| Compound | Theory | Result |
|---|---|---|
| TiN/HfO2 (2.4 nm)/SiO2 (0.7 nm) stack with 1 Sc in the cap plane, 4 W in the contact plane and 2 O in the second plane | PBEsol rigid separation | work per unit area to separate the interface into two free surfaces 4.51 J/m² |
| high-k/metal gate stack of TiC over 1.8 nm HfO2 over 0.7 nm SiO2 with 3 C incorporated in the oxygen plane and 4 Hf in the contact plane | PBEsol | work per unit area to separate the interface into two free surfaces 9.04 J/m² |
| MoC/HfO2 (2.2 nm)/SiO2 (1 nm) gate stack with 2 Sc in the cap plane and 3 Ta plus 1 Ti in the contact plane | PBE | work per unit area to separate the interface into two free surfaces 5.42 J/m² |
| NiSi2 on Si, type A, Co first, doped to 3 × 10²⁰ cm⁻³ | PBE | work per unit area to separate the interface into two free surfaces 2.35 J/m²; depth of E_F in the slab's own bands 0.00 eV; log10 of ρ_c for the p-type contact -8.69 Ω cm² |
| high-k/metal gate stack of HfN over 2.1 nm HfO2 over 0.5 nm SiO2 with 3 N incorporated in the oxygen plane and 4 W in the contact plane | PBEsol | work per unit area to separate the interface into two free surfaces 7.30 J/m² |
| type-B CoSi2 on silicon doped at 3 × 10²⁰ cm⁻³ with aluminum occupying 2/3 of the sites in plane 1 | PBE | work per unit area to separate the interface into two free surfaces 2.81 J/m²; depth of E_F in the slab's own bands 0.00 eV; log10 of the n-type specific contact resistance -8.83 Ω cm²; log10 of ρ_c for the p-type contact -9.09 Ω cm² |